Relaxed structures from a DFT study of Ca on B's site at the coherent twin boundary on (111) in BP (F-43m); a rotation twin

They can include metastable forms, forms that only their symmetry keeps from distorting, and reference structures, such as a clean host or a free molecule. Many lattices were held, and may come from another functional. Learned potentials proposed many of the starting structures, and made any amorphous part.

A periodic cell with the fault and a point defect at one site (167 B, 1 Ca and 168 P atoms, charge -1), relaxed in r2SCAN:
336
Lattice="9.6139 -5.5506 0 0 11.1011 0 0 0 36.678" pbc="T T T"
P 4.808 -2.762 1.907
P 8.018 -2.765 1.916
P 0.009 0.008 1.926
P 3.219 0.012 1.912
P 6.42 0.009 1.922
P 1.617 2.785 1.913
P 4.837 2.795 1.893
P 8.026 2.782 1.916
P 0.01 5.55 1.909
P 3.215 5.559 1.922
P 6.42 5.564 1.916
P 1.612 8.331 1.917
B 3.247 1.877 2.513
B 6.403 -3.681 2.552
B 1.615 -0.919 2.572
B 4.816 -0.916 2.57
B 8.022 -0.918 2.574
B 0.009 1.861 2.572
B 6.427 1.862 2.568
B 1.612 4.632 2.571
B 4.824 4.638 2.567
B 8.019 4.632 2.576
B 0.012 7.392 2.556
B 3.213 7.41 2.574
P 6.402 -3.683 4.506
P 9.608 -3.693 4.536
P 4.821 -0.918 4.536
P 8.02 -0.92 4.541
P 3.245 1.875 4.461
P 6.431 1.857 4.534
P 1.615 4.636 4.536
P 4.823 4.642 4.533
P 8.018 4.631 4.541
P 0.01 7.393 4.512
P 3.211 7.409 4.541
P 1.605 10.171 4.536
B 1.629 0.943 5.079
B 7.976 -4.604 5.159
B 3.213 -1.841 5.194
B 6.417 -1.843 5.194
B 4.838 0.93 5.175
B 8.028 0.927 5.195
B 0.011 3.705 5.192
B 3.224 3.726 5.174
B 6.418 3.707 5.199
B 1.61 6.481 5.195
B 4.814 6.491 5.194
B 0.002 9.218 5.168
P 2.426 1.397 6.779
P 9.603 3.565 7.108
P 7.851 6.538 7.092
P 9.612 -1.854 7.159
P 6.405 -1.82 7.167
P 4.89 0.929 7.164
P 8.025 0.908 7.169
P 6.424 3.708 7.172
P 3.254 3.771 7.163
P 1.624 6.457 7.168
P 4.791 6.496 7.169
P 3.2 9.25 7.161
B 4.812 -2.76 7.819
B 7.975 -2.759 7.808
B 3.306 -0.009 7.822
B 6.454 0 7.823
B 8.008 2.739 7.823
B 4.833 2.788 7.825
B 1.653 2.871 7.818
B 0.015 5.547 7.819
B 3.222 5.589 7.822
B 6.361 5.561 7.822
B 1.601 8.286 7.81
Ca 0.564 0.384 7.95
P 7.99 -2.79 9.812
P 3.19 -0.009 9.814
P 6.402 -0.013 9.813
P 9.603 -0.011 9.812
P 1.592 2.763 9.813
P 4.807 2.771 9.813
P 8.002 2.753 9.818
P 3.193 5.545 9.812
P 6.387 5.548 9.817
P 1.583 8.307 9.814
P 4.794 8.317 9.812
P 9.527 5.488 10.28
B 6.394 -1.862 10.481
B 9.597 -1.863 10.47
B 1.589 0.913 10.54
B 4.795 0.921 10.475
B 7.997 0.909 10.484
B 3.2 3.686 10.475
B 6.403 3.693 10.479
B 1.589 6.461 10.482
B 4.789 6.465 10.484
B 3.188 9.237 10.471
B 9.592 3.606 10.57
B 7.928 6.492 10.566
P 6.391 -1.863 12.448
P 9.599 -1.864 12.438
P 4.793 0.916 12.442
P 8 0.907 12.45
P 3.194 3.686 12.442
P 6.397 3.689 12.442
P 1.586 6.459 12.449
P 4.789 6.468 12.449
P 3.19 9.239 12.439
P 1.61 0.926 12.475
P 9.598 3.633 12.499
P 7.951 6.487 12.496
B 9.594 -3.709 13.104
B 4.791 -0.934 13.095
B 7.996 -0.941 13.098
B 3.204 1.845 13.126
B 6.397 1.838 13.096
B 9.6 1.805 13.148
B 1.59 4.61 13.095
B 4.793 4.615 13.096
B 7.993 4.61 13.111
B 3.187 7.388 13.098
B 6.368 7.403 13.146
B 1.589 10.156 13.105
P 9.6 -3.709 15.063
P 4.792 -0.935 15.06
P 7.999 -0.939 15.062
P 3.201 1.844 15.076
P 6.397 1.839 15.06
P 9.6 1.82 15.088
P 1.589 4.612 15.06
P 4.794 4.615 15.06
P 7.995 4.612 15.067
P 3.189 7.391 15.062
P 6.38 7.398 15.087
P 1.591 10.163 15.063
B 7.995 -2.786 15.722
B 3.193 -0.01 15.719
B 6.396 -0.011 15.714
B 9.601 -0.023 15.732
B 1.591 2.764 15.719
B 4.799 2.768 15.724
B 7.998 2.761 15.722
B 3.191 5.539 15.714
B 6.393 5.541 15.722
B 9.601 5.539 15.715
B 1.588 8.312 15.722
B 4.784 8.321 15.731
P 8 -2.784 17.68
P 3.194 -0.009 17.678
P 6.398 -0.009 17.675
P 9.603 -0.016 17.685
P 1.591 2.767 17.678
P 4.799 2.768 17.681
P 7.999 2.765 17.68
P 3.193 5.542 17.675
P 6.397 5.541 17.679
P 9.603 5.542 17.675
P 1.592 8.317 17.68
P 4.789 8.321 17.685
B 6.397 -1.858 18.332
B 9.603 -1.862 18.338
B 1.591 0.917 18.33
B 4.797 0.917 18.331
B 8 0.914 18.332
B 3.195 3.692 18.331
B 6.399 3.692 18.336
B 9.603 3.692 18.331
B 1.591 6.465 18.332
B 4.794 6.468 18.332
B 8 6.467 18.33
B 3.191 9.244 18.338
P 6.4 -1.856 20.29
P 9.605 -1.858 20.293
P 1.593 0.919 20.289
P 4.798 0.919 20.289
P 8.002 0.918 20.29
P 3.196 3.695 20.289
P 6.401 3.695 20.292
P 9.605 3.695 20.29
P 1.594 6.469 20.29
P 4.797 6.47 20.29
P 8.003 6.469 20.29
P 3.194 9.246 20.294
B 9.605 -3.707 20.945
B 4.798 -0.93 20.944
B 8.003 -0.931 20.944
B 3.196 1.845 20.942
B 6.401 1.844 20.944
B 9.605 1.844 20.942
B 1.594 4.62 20.944
B 4.798 4.62 20.944
B 8.003 4.62 20.944
B 3.196 7.395 20.944
B 6.4 7.395 20.942
B 1.593 10.171 20.945
P 9.607 -3.705 22.902
P 4.801 -0.928 22.902
P 8.005 -0.928 22.902
P 3.198 1.847 22.901
P 6.403 1.847 22.902
P 9.607 1.847 22.901
P 1.596 4.622 22.902
P 4.8 4.622 22.902
P 8.005 4.622 22.902
P 3.198 7.397 22.902
P 6.403 7.397 22.901
P 1.595 10.173 22.902
B 8.005 -2.778 23.554
B 3.198 -0.003 23.554
B 6.403 -0.003 23.555
B 9.608 -0.003 23.554
B 1.596 2.772 23.554
B 4.801 2.772 23.554
B 8.005 2.772 23.554
B 3.198 5.548 23.555
B 6.403 5.548 23.554
B 9.607 5.548 23.556
B 1.596 8.323 23.554
B 4.801 8.323 23.554
P 8.007 -2.776 25.511
P 3.201 -0.001 25.511
P 6.405 -0.001 25.512
P 9.61 -0.001 25.511
P 1.598 2.775 25.511
P 4.803 2.775 25.511
P 8.008 2.774 25.511
P 6.405 5.55 25.511
P 9.61 5.55 25.512
P 3.201 5.55 25.512
P 1.598 8.325 25.511
P 4.803 8.325 25.511
B 6.406 -1.851 26.165
B 9.61 -1.85 26.165
B 1.599 0.925 26.165
B 4.803 0.925 26.165
B 8.008 0.925 26.165
B 3.201 3.7 26.165
B 6.406 3.7 26.165
B 9.61 3.7 26.165
B 1.599 6.476 26.165
B 4.803 6.476 26.165
B 8.008 6.475 26.165
B 3.201 9.251 26.165
P 8.011 -4.623 28.147
P 3.204 -1.848 28.147
P 6.408 -1.848 28.147
P 1.602 0.928 28.147
P 4.806 0.927 28.147
P 8.011 0.927 28.147
P -0.001 3.703 28.147
P 3.204 3.703 28.147
P 6.408 3.703 28.147
P 1.602 6.478 28.147
P 4.806 6.478 28.147
P -0.001 9.253 28.147
B 4.807 -2.772 28.805
B 8.011 -2.772 28.804
B 0 0.003 28.803
B 3.204 0.003 28.804
B 6.409 0.003 28.804
B 1.602 2.778 28.805
B 4.806 2.778 28.805
B 8.011 2.778 28.804
B 0 5.554 28.805
B 3.204 5.553 28.804
B 6.409 5.553 28.804
B 1.602 8.329 28.804
P 4.809 -2.771 30.761
P 8.014 -2.771 30.761
P 0.003 0.005 30.759
P 3.207 0.004 30.761
P 6.411 0.005 30.76
P 1.604 2.78 30.761
P 4.809 2.78 30.761
P 8.014 2.78 30.761
P 0.002 5.555 30.761
P 3.207 5.555 30.76
P 6.412 5.555 30.761
P 1.604 8.33 30.761
B 6.412 -3.695 31.413
B 1.604 -0.92 31.411
B 4.81 -0.92 31.412
B 8.014 -0.92 31.411
B 0.003 1.854 31.411
B 3.207 1.855 31.413
B 6.412 1.855 31.412
B 1.605 4.63 31.412
B 4.81 4.631 31.412
B 8.016 4.631 31.41
B 0.003 7.406 31.413
B 3.207 7.405 31.412
P 6.415 -3.694 33.373
P 1.607 -0.918 33.37
P 4.812 -0.919 33.371
P 8.016 -0.919 33.37
P 0.006 1.856 33.37
P 3.21 1.857 33.373
P 6.416 1.857 33.37
P 1.608 4.632 33.371
P 4.813 4.632 33.37
P 8.019 4.633 33.369
P 0.005 7.407 33.373
P 3.21 7.407 33.37
B 8.018 -4.618 34.023
B 3.209 -1.844 34.019
B 6.415 -1.843 34.023
B 1.608 0.932 34.024
B 4.814 0.932 34.023
B 8.017 0.931 34.023
B 0.005 3.706 34.019
B 3.211 3.708 34.023
B 6.419 3.709 34.017
B 1.609 6.481 34.023
B 4.812 6.482 34.023
B 0.007 9.258 34.023
P 8.021 -4.617 35.984
P 3.21 -1.842 35.976
P 6.416 -1.842 35.983
P 1.61 0.933 35.985
P 4.817 0.934 35.983
P 8.02 0.932 35.983
P 0.007 3.706 35.977
P 3.215 3.709 35.983
P 6.425 3.712 35.972
P 1.61 6.482 35.983
P 4.814 6.484 35.983
P 0.009 9.259 35.984
B 4.809 -2.765 36.628
B 8.019 -2.766 36.633
B 0.009 0.008 36.64
B 3.214 0.005 36.632
B 6.418 0.008 36.637
B 1.609 2.785 36.632
B 4.829 2.791 36.62
B 8.022 2.784 36.633
B 0.008 5.552 36.629
B 3.213 5.559 36.637
B 6.419 5.56 36.633
B 1.612 8.332 36.633

A periodic cell with the fault and a point defect at one site (167 B, 1 Ca and 168 P atoms, charge -1), relaxed in r2SCAN:
336
Lattice="9.6139 -5.5506 0 0 11.1011 0 0 0 36.678" pbc="T T T"
P 8.002 -2.776 1.909
P 3.202 0.001 1.911
P 6.404 -0.002 1.917
P 9.609 -0.018 1.897
P 1.602 2.774 1.911
P 4.809 2.777 1.906
P 8.007 2.768 1.907
P 3.2 5.548 1.917
P 9.61 5.549 1.917
P 6.4 5.552 1.907
P 1.595 8.319 1.91
P 4.787 8.333 1.895
B 9.609 1.82 2.534
B 6.378 7.414 2.53
B 9.61 -3.698 2.563
B 4.8 -0.925 2.567
B 8.006 -0.93 2.566
B 6.406 1.849 2.567
B 3.214 1.857 2.551
B 1.598 4.62 2.567
B 4.803 4.625 2.567
B 8.003 4.621 2.559
B 3.197 7.4 2.566
B 1.602 10.173 2.564
P 9.612 -3.701 4.523
P 4.802 -0.924 4.534
P 8.007 -0.929 4.533
P 6.407 1.849 4.534
P 9.61 1.823 4.48
P 3.21 1.854 4.506
P 1.6 4.621 4.534
P 4.804 4.625 4.533
P 8.007 4.623 4.516
P 3.198 7.399 4.533
P 6.38 7.413 4.475
P 1.601 10.174 4.525
B 7.967 6.5 5.088
B -0.001 9.204 5.101
B 9.611 -1.853 5.188
B 6.401 -1.85 5.183
B 1.622 0.936 5.151
B 4.805 0.927 5.188
B 8.009 0.919 5.184
B 3.205 3.698 5.188
B 6.409 3.701 5.185
B 1.598 6.469 5.184
B 4.8 6.476 5.183
B 3.201 9.25 5.189
P 7.777 -4.474 6.98
P 0.017 8.995 7
P 1.73 0.997 7.083
P 3.205 -1.849 7.157
P 6.387 -1.818 7.161
P 4.833 0.931 7.161
P 7.995 0.894 7.16
P 0.003 3.698 7.156
P 3.222 3.72 7.161
P 6.415 3.702 7.152
P 1.618 6.44 7.161
P 4.771 6.475 7.16
B 4.804 -2.774 7.81
B 7.974 -2.728 7.795
B 3.247 0.015 7.801
B 6.402 0.003 7.81
B 8.005 2.724 7.791
B 1.638 2.802 7.8
B 4.814 2.779 7.811
B 0 5.545 7.81
B 3.203 5.543 7.81
B 6.361 5.568 7.79
B 1.625 8.268 7.797
Ca 9.435 5.481 8.432
P 4.809 -2.771 9.805
P 8.014 -2.775 9.803
P 3.217 0.006 9.802
P 6.415 0.001 9.807
P 1.616 2.78 9.802
P 4.815 2.778 9.805
P 8.021 2.771 9.802
P 0.007 5.548 9.805
P 3.211 5.552 9.807
P 6.413 5.557 9.803
P 1.606 8.323 9.803
B 6.411 -1.85 10.475
B 3.208 -1.846 10.469
B 4.815 0.929 10.477
B 8.022 0.921 10.475
B 1.683 0.969 10.543
B 0.008 3.699 10.469
B 3.215 3.703 10.477
B 6.417 3.702 10.468
B 1.606 6.474 10.476
B 4.811 6.483 10.475
B 7.954 -4.586 10.561
B 0.007 9.176 10.557
P 0.023 0.007 10.851
P 3.214 -1.85 12.44
P 6.41 -1.848 12.446
P 4.818 0.932 12.446
P 8.021 0.921 12.446
P 0.007 3.704 12.44
P 3.218 3.703 12.446
P 6.415 3.7 12.44
P 1.607 6.472 12.446
P 4.811 6.482 12.446
P 7.972 -4.596 12.514
P 1.662 0.957 12.506
P 0.008 9.197 12.512
B 6.379 -3.677 13.149
B 1.627 -0.931 13.123
B 4.813 -0.919 13.095
B 8.015 -0.927 13.095
B 6.421 1.849 13.095
B 0.01 1.87 13.123
B 1.613 4.624 13.095
B 4.815 4.632 13.095
B 8.003 4.618 13.123
B 0.007 7.359 13.149
B 3.207 7.4 13.094
B 3.251 1.875 13.15
P 6.398 -3.689 15.09
P 1.616 -0.927 15.074
P 4.812 -0.922 15.061
P 8.018 -0.926 15.061
P 0.008 1.86 15.075
P 3.23 1.862 15.09
P 6.418 1.852 15.062
P 1.61 4.625 15.062
P 4.815 4.628 15.062
P 8.012 4.623 15.075
P 0.007 7.382 15.089
P 3.209 7.402 15.061
B 4.803 -2.768 15.733
B 8.013 -2.771 15.726
B 0.007 0.001 15.717
B 3.216 0.005 15.726
B 6.416 0.001 15.715
B 1.615 2.779 15.727
B 4.825 2.783 15.734
B 8.018 2.771 15.726
B 0.007 5.539 15.733
B 3.211 5.552 15.715
B 6.411 5.555 15.726
B 1.609 8.322 15.726
P 4.806 -2.77 17.687
P 8.016 -2.773 17.683
P 0.006 0.001 17.677
P 3.213 0.002 17.683
P 6.415 0.001 17.677
P 1.61 2.778 17.683
P 4.82 2.781 17.687
P 8.017 2.774 17.683
P 0.006 5.543 17.687
P 3.211 5.552 17.677
P 6.413 5.552 17.683
P 1.609 8.325 17.683
B 8.016 -4.624 18.332
B 3.207 -1.847 18.341
B 6.412 -1.848 18.334
B 1.608 0.926 18.333
B 4.815 0.927 18.335
B 8.017 0.923 18.334
B 0.006 3.698 18.341
B 3.213 3.703 18.335
B 6.418 3.703 18.341
B 1.608 6.474 18.334
B 4.81 6.478 18.334
B 0.005 9.251 18.332
P 8.016 -4.625 20.291
P 3.207 -1.849 20.296
P 6.413 -1.849 20.292
P 1.607 0.926 20.291
P 4.812 0.926 20.292
P 8.015 0.924 20.292
P 0.004 3.699 20.296
P 3.21 3.702 20.292
P 6.415 3.702 20.296
P 1.607 6.475 20.292
P 4.81 6.477 20.292
P 0.004 9.252 20.291
B 6.413 -3.7 20.944
B 1.605 -0.924 20.946
B 4.81 -0.924 20.946
B 8.015 -0.925 20.946
B 0.004 1.849 20.946
B 3.209 1.851 20.944
B 6.414 1.85 20.946
B 1.606 4.625 20.946
B 4.811 4.627 20.946
B 8.016 4.626 20.946
B 0.004 7.401 20.943
B 3.208 7.401 20.946
P 6.412 -3.7 22.902
P 1.604 -0.925 22.903
P 4.809 -0.925 22.903
P 8.014 -0.925 22.903
P 0.002 1.849 22.903
P 6.412 1.85 22.903
P 3.207 1.85 22.902
P 1.605 4.625 22.903
P 4.809 4.626 22.903
P 8.015 4.626 22.903
P 0.002 7.401 22.902
P 3.207 7.401 22.903
B 4.809 -2.776 23.555
B 8.013 -2.776 23.555
B 0.002 0 23.557
B 3.206 0 23.555
B 6.411 0 23.556
B 1.604 2.775 23.555
B 4.809 2.775 23.555
B 8.014 2.775 23.555
B 0.002 5.55 23.555
B 3.207 5.55 23.556
B 6.411 5.551 23.555
B 1.604 8.326 23.555
P 4.807 -2.776 25.511
P 8.012 -2.776 25.511
P 0.001 0 25.512
P 3.205 -0.001 25.511
P 6.41 0 25.512
P 1.603 2.775 25.511
P 4.808 2.775 25.511
P 8.012 2.775 25.511
P 0.001 5.55 25.511
P 3.205 5.55 25.512
P 6.41 5.55 25.511
P 1.603 8.325 25.511
B 8.012 -4.626 26.165
B 3.205 -1.851 26.165
B 6.409 -1.851 26.165
B 1.603 0.925 26.165
B 4.807 0.925 26.165
B 8.012 0.925 26.165
B 0 3.7 26.165
B 3.205 3.7 26.165
B 6.409 3.7 26.165
B 1.602 6.475 26.165
B 4.807 6.475 26.165
B 0 9.25 26.165
P 6.408 -1.851 28.146
P 9.613 -1.851 28.146
P 1.601 0.924 28.146
P 4.805 0.925 28.146
P 8.01 0.925 28.146
P 3.203 3.699 28.146
P 6.408 3.7 28.146
P 9.613 3.699 28.146
P 1.601 6.475 28.146
P 4.806 6.475 28.146
P 8.01 6.475 28.146
P 3.203 9.25 28.146
B 8.01 -2.776 28.803
B 3.203 -0.001 28.803
B 6.408 -0.001 28.802
B 9.612 -0.001 28.803
B 1.601 2.775 28.803
B 4.806 2.775 28.803
B 8.01 2.775 28.803
B 3.203 5.55 28.803
B 6.408 5.55 28.803
B 9.612 5.55 28.802
B 1.601 8.325 28.803
B 4.805 8.325 28.803
P 8.009 -2.776 30.758
P 3.202 -0.001 30.759
P 6.407 -0.001 30.758
P 9.611 -0.001 30.759
P 1.6 2.774 30.758
P 4.804 2.774 30.759
P 8.009 2.774 30.759
P 3.202 5.55 30.758
P 6.407 5.55 30.759
P 9.611 5.549 30.757
P 1.6 8.325 30.758
P 4.805 8.325 30.759
B 9.611 -3.702 31.408
B 4.804 -0.926 31.409
B 8.009 -0.926 31.409
B 3.202 1.849 31.41
B 6.407 1.849 31.409
B 9.611 1.849 31.41
B 1.6 4.624 31.409
B 4.804 4.625 31.409
B 8.01 4.625 31.409
B 3.202 7.4 31.409
B 6.407 7.4 31.41
B 1.599 10.176 31.408
P 9.61 -3.703 33.366
P 4.803 -0.926 33.367
P 8.008 -0.927 33.367
P 3.201 1.849 33.369
P 6.406 1.849 33.368
P 9.61 1.848 33.369
P 1.599 4.623 33.367
P 4.803 4.625 33.368
P 8.009 4.624 33.368
P 3.2 7.4 33.367
P 6.405 7.4 33.369
P 1.597 10.176 33.366
B 6.405 -1.851 34.019
B 9.61 -1.854 34.015
B 1.599 0.924 34.02
B 4.804 0.924 34.02
B 8.007 0.923 34.019
B 3.202 3.7 34.02
B 6.407 3.7 34.017
B 9.61 3.699 34.02
B 1.599 6.473 34.019
B 4.802 6.475 34.019
B 8.008 6.474 34.02
B 3.198 9.251 34.014
P 6.402 -1.851 35.978
P 9.609 -1.857 35.971
P 1.598 0.924 35.98
P 4.804 0.925 35.979
P 8.007 0.92 35.978
P 3.202 3.699 35.979
P 6.406 3.7 35.974
P 9.609 3.698 35.98
P 1.598 6.471 35.978
P 4.8 6.476 35.978
P 8.007 6.474 35.98
P 3.195 9.252 35.971
B 8.006 -2.776 36.628
B 3.201 -0.001 36.629
B 6.404 -0.002 36.632
B 9.609 -0.012 36.62
B 1.599 2.774 36.629
B 4.808 2.777 36.626
B 8.006 2.771 36.627
B 3.2 5.549 36.633
B 6.402 5.549 36.627
B 9.61 5.549 36.633
B 1.598 8.323 36.628
B 4.792 8.33 36.619

A periodic cell with the fault and a point defect at one site (167 B, 1 Ca and 168 P atoms, charge -1), relaxed in r2SCAN:
336
Lattice="9.6139 -5.5506 0 0 11.1011 0 0 0 36.678" pbc="T T T"
P 9.607 -5.547 1.925
P 4.779 -2.759 1.893
P 7.998 -2.769 1.912
P 3.196 0.009 1.916
P 6.4 0.005 1.922
P 9.606 -0.005 1.908
P 1.597 2.781 1.916
P 4.806 2.784 1.909
P 8.004 2.776 1.916
P 3.196 5.556 1.922
P 6.397 5.559 1.912
P 1.59 8.329 1.916
B 6.369 -3.677 2.513
B 9.607 -3.693 2.571
B 1.597 -0.922 2.576
B 4.792 -0.916 2.567
B 8.004 -0.922 2.57
B 9.604 1.836 2.554
B 3.211 1.865 2.555
B 6.402 1.856 2.574
B 1.594 4.628 2.574
B 4.8 4.631 2.57
B 8.002 4.627 2.571
B 3.189 7.409 2.567
P 6.371 -3.678 4.461
P 1.597 -0.922 4.541
P 4.793 -0.911 4.534
P 8.002 -0.917 4.535
P 9.606 1.837 4.508
P 0.007 1.854 4.535
P 3.211 1.863 4.51
P 6.404 1.855 4.541
P 1.596 4.627 4.541
P 4.795 4.63 4.536
P 8.012 4.617 4.535
P 3.186 7.406 4.534
B 7.987 -4.611 5.078
B 3.198 -1.846 5.199
B 6.393 -1.827 5.174
B 9.605 -1.848 5.193
B 1.636 0.943 5.164
B 4.801 0.937 5.194
B 8.006 0.927 5.194
B 3.2 3.704 5.194
B 6.403 3.707 5.193
B 1.589 6.474 5.194
B 4.778 6.479 5.174
B 0.002 9.211 5.162
P 7.195 -4.152 6.779
P 1.741 0.984 7.102
P 0.024 9.091 7.098
P 3.194 -1.843 7.172
P 6.366 -1.781 7.163
P 4.821 0.944 7.169
P 7.991 0.905 7.167
P 0.005 3.696 7.16
P 3.212 3.727 7.167
P 6.416 3.699 7.159
P 1.594 6.452 7.169
P 4.725 6.48 7.163
B 4.786 -2.763 7.824
B 7.969 -2.684 7.82
B 3.246 0.012 7.822
B 6.391 0.037 7.822
B 9.601 -0.004 7.819
B 8.018 2.734 7.809
B 1.641 2.792 7.809
B 4.805 2.788 7.819
B 3.165 5.546 7.822
B 6.307 5.543 7.819
B 1.617 8.281 7.822
Ca 9.021 5.875 7.954
P 4.813 -2.777 9.812
P 8.028 -2.786 9.813
P 3.231 0 9.818
P 6.426 -0.004 9.812
P 1.63 2.764 9.813
P 4.824 2.768 9.812
P 8.037 2.76 9.813
P 0.016 5.541 9.812
P 3.217 5.54 9.812
P 6.428 5.544 9.813
P 1.618 8.305 9.817
P 0.097 -0.052 10.286
B 8.03 -4.635 10.541
B 3.216 -1.856 10.479
B 6.42 -1.863 10.475
B 4.83 0.917 10.484
B 8.03 0.913 10.482
B 0.023 3.69 10.471
B 3.225 3.692 10.482
B 6.431 3.688 10.471
B 1.622 6.462 10.484
B 4.824 6.474 10.475
B 1.695 0.948 10.569
B 0.028 9.163 10.567
P 3.223 -1.859 12.442
P 6.426 -1.862 12.443
P 4.83 0.92 12.45
P 8.033 0.911 12.448
P 0.02 3.69 12.439
P 3.229 3.691 12.449
P 6.43 3.69 12.438
P 1.619 6.46 12.45
P 4.826 6.469 12.443
P 8.009 -4.623 12.475
P 1.67 0.941 12.498
P 0.022 9.187 12.497
B 6.415 -3.703 13.125
B 1.627 -0.938 13.111
B 4.826 -0.933 13.096
B 8.029 -0.938 13.095
B 0.025 1.845 13.105
B 6.432 1.84 13.098
B 3.252 1.856 13.148
B 1.624 4.612 13.099
B 4.828 4.619 13.095
B 8.03 4.608 13.104
B 0.02 7.359 13.147
B 3.222 7.391 13.096
P 6.418 -3.704 15.075
P 1.624 -0.936 15.067
P 4.825 -0.934 15.06
P 8.03 -0.937 15.06
P 0.019 1.843 15.063
P 6.43 1.842 15.062
P 3.24 1.85 15.088
P 1.621 4.613 15.062
P 4.828 4.618 15.06
P 8.028 4.614 15.063
P 0.019 7.372 15.088
P 3.222 7.391 15.06
B 4.819 -2.781 15.724
B 8.028 -2.784 15.719
B 0.018 -0.009 15.715
B 3.226 -0.008 15.722
B 6.428 -0.009 15.714
B 1.623 2.767 15.722
B 4.835 2.772 15.732
B 8.031 2.763 15.722
B 0.018 5.529 15.732
B 3.223 5.541 15.714
B 6.426 5.543 15.719
B 1.621 8.313 15.722
P 4.819 -2.781 17.68
P 8.027 -2.783 17.678
P 0.016 -0.008 17.675
P 3.222 -0.008 17.68
P 6.425 -0.008 17.675
P 1.618 2.768 17.68
P 4.829 2.771 17.685
P 8.027 2.767 17.68
P 0.015 5.535 17.685
P 3.22 5.542 17.675
P 6.424 5.543 17.678
P 1.619 8.317 17.68
B 8.026 -4.633 18.33
B 3.219 -1.857 18.336
B 6.423 -1.857 18.33
B 1.618 0.917 18.33
B 4.824 0.918 18.332
B 8.027 0.916 18.332
B 0.015 3.689 18.338
B 3.221 3.693 18.332
B 6.427 3.695 18.338
B 1.617 6.466 18.332
B 4.821 6.468 18.33
B 0.016 9.243 18.33
P 8.024 -4.632 20.289
P 3.216 -1.856 20.292
P 6.421 -1.856 20.289
P 1.614 0.919 20.29
P 4.82 0.919 20.29
P 8.023 0.918 20.29
P 0.012 3.692 20.293
P 3.217 3.695 20.29
P 6.423 3.696 20.293
P 1.615 6.469 20.29
P 4.819 6.47 20.289
P 0.012 9.245 20.29
B 6.421 -3.706 20.942
B 1.614 -0.931 20.944
B 4.819 -0.931 20.943
B 8.023 -0.931 20.944
B 0.011 1.843 20.945
B 3.216 1.844 20.942
B 6.421 1.845 20.944
B 1.614 4.619 20.944
B 4.819 4.62 20.944
B 8.024 4.62 20.945
B 0.012 7.395 20.942
B 3.216 7.395 20.943
P 6.418 -3.705 22.901
P 1.611 -0.929 22.902
P 4.816 -0.929 22.902
P 8.02 -0.929 22.901
P 0.009 1.845 22.902
P 3.213 1.846 22.901
P 6.418 1.846 22.902
P 1.611 4.621 22.902
P 4.816 4.622 22.902
P 8.021 4.622 22.902
P 0.009 7.396 22.901
P 3.213 7.396 22.902
B 4.815 -2.779 23.554
B 8.019 -2.779 23.554
B 0.008 -0.004 23.556
B 3.213 -0.004 23.554
B 6.417 -0.004 23.555
B 1.61 2.771 23.554
B 4.815 2.771 23.554
B 8.02 2.771 23.554
B 0.008 5.546 23.554
B 3.213 5.547 23.555
B 6.417 5.547 23.554
B 1.61 8.322 23.554
P 4.812 -2.778 25.511
P 8.017 -2.778 25.511
P 0.006 -0.002 25.512
P 3.21 -0.002 25.511
P 6.415 -0.002 25.511
P 1.608 2.773 25.511
P 4.812 2.773 25.511
P 8.017 2.773 25.511
P 0.005 5.548 25.511
P 3.21 5.548 25.512
P 6.415 5.548 25.511
P 1.608 8.323 25.511
B 8.016 -4.627 26.165
B 3.209 -1.852 26.165
B 6.414 -1.852 26.165
B 1.607 0.923 26.165
B 4.812 0.923 26.165
B 8.016 0.923 26.165
B 0.005 3.698 26.165
B 3.209 3.698 26.165
B 6.414 3.698 26.165
B 1.607 6.474 26.165
B 4.812 6.474 26.165
B 0.005 9.249 26.165
P 8.013 -4.626 28.147
P 3.206 -1.851 28.147
P 6.411 -1.851 28.147
P 1.604 0.925 28.147
P 4.808 0.925 28.147
P 8.013 0.925 28.147
P 0.002 3.7 28.147
P 3.206 3.7 28.147
P 6.411 3.7 28.147
P 1.604 6.475 28.147
P 4.808 6.475 28.147
P 0.001 9.25 28.147
B 4.808 -2.775 28.804
B 8.013 -2.775 28.804
B 0.001 0 28.803
B 3.206 0 28.804
B 6.41 0 28.804
B 1.603 2.775 28.804
B 4.808 2.775 28.804
B 8.013 2.775 28.804
B 0.001 5.551 28.804
B 3.206 5.551 28.804
B 6.41 5.551 28.804
B 1.603 8.326 28.804
P 9.612 -5.549 30.758
P 4.805 -2.774 30.761
P 8.01 -2.774 30.761
P 3.203 0.001 30.76
P 6.408 0.001 30.76
P 9.612 0.001 30.761
P 1.601 2.776 30.761
P 4.806 2.776 30.761
P 8.01 2.776 30.761
P 3.203 5.552 30.76
P 6.408 5.552 30.761
P 1.6 8.327 30.76
B 6.407 -3.699 31.413
B 9.612 -3.699 31.411
B 1.599 -0.923 31.41
B 4.805 -0.923 31.411
B 8.01 -0.924 31.412
B 3.203 1.852 31.413
B 6.407 1.851 31.412
B 9.612 1.852 31.413
B 1.601 4.627 31.412
B 4.805 4.627 31.412
B 8.01 4.627 31.411
B 3.202 7.402 31.411
P 6.405 -3.698 33.373
P 9.609 -3.698 33.37
P 1.595 -0.921 33.368
P 4.802 -0.922 33.37
P 8.007 -0.923 33.37
P 3.2 1.853 33.372
P 6.405 1.852 33.37
P 9.609 1.853 33.372
P 1.599 4.628 33.37
P 4.803 4.628 33.371
P 8.007 4.629 33.37
P 3.199 7.404 33.37
B 8.007 -4.623 34.024
B 3.195 -1.845 34.016
B 6.404 -1.846 34.023
B 9.61 -1.848 34.019
B 1.597 0.928 34.023
B 4.802 0.928 34.023
B 8.007 0.927 34.023
B 3.201 3.704 34.023
B 6.406 3.703 34.019
B 9.608 3.704 34.023
B 1.598 6.478 34.023
B 4.801 6.478 34.023
P 8.005 -4.622 35.985
P 3.191 -1.842 35.972
P 6.4 -1.845 35.982
P 9.608 -1.848 35.976
P 1.595 0.93 35.984
P 4.801 0.93 35.983
P 8.005 0.927 35.983
P 3.2 3.705 35.983
P 6.404 3.704 35.977
P 9.606 3.704 35.984
P 1.595 6.478 35.983
P 4.798 6.481 35.982
B 9.607 -5.547 36.639
B 4.786 -2.763 36.62
B 8.006 -2.769 36.632
B 3.196 0.005 36.633
B 6.402 0.004 36.637
B 9.608 -0.003 36.628
B 1.596 2.781 36.633
B 4.806 2.782 36.629
B 8.004 2.778 36.633
B 3.197 5.554 36.637
B 6.401 5.552 36.632
B 1.593 8.33 36.632
